DFT results

Compound	System	Method	Remark	Energy of the saddle point relative to the starting site (without zero-point energy) [eV]
chlorine outdiffusion at the silicon-terminated (111) surface of C54 TiSi2	axes a < b < c, 1.5 Cl atoms/nm², from its most stable site 2.15 to 4.3 Å deep to that on the surface	rev-vdW-DF2	not checked against measurements; the clean surface is partly reconstructed; metastable, as a structure with a displaced host atom lies over 1 eV lower; the saddle leads to a state with a displaced host atom; not the effective barrier, as the route passes a lower minimum that would trap the atom	0.07